At the r2SCAN+rVV10 level, SnFe2I6 (C2/m) shows a lowest q = 0 optical phonon frequency ν_opt (minus sign if imaginary) of 31.55 1/cm.
At the r2SCAN meta-GGA level, BaMg2O3 (Immm) (at 8 GPa) shows a lowest q = 0 optical phonon frequency ν_opt (minus sign if imaginary) of 130.3 1/cm, a mean clamped-ion dielectric constant of 3.558 and a long-wavelength refractive index n∞ averaged over polarisation directions of 1.886.
At the PET-MAD-S 1.6+D3(BJ) (machine-learned potential) level, tetragonal In2Al2PAs3 (No. 115) (-1% (110) biaxial strain) shows a lowest q = 0 optical phonon frequency ν_opt (minus sign if imaginary) of 58.95 1/cm.
According to Stillinger-Weber (force field), Cd2HgZnS4 (R3m) (+3% uniaxial strain along [1-100]) has a lowest q = 0 optical phonon frequency ν_opt (minus sign if imaginary) of 47.64 1/cm.